Simulation summary

Task: estimate the SevenNet-0 (machine-learned potential) result for CdIn2Sn6 in Immm.
Answer: atomic volume 27.7 Å³ per atom

Task: estimate the HSE06 result for BaGaAlTe₄ in P4/nbm, No. 125.
Answer: atomic volume 35.5 Å³ per atom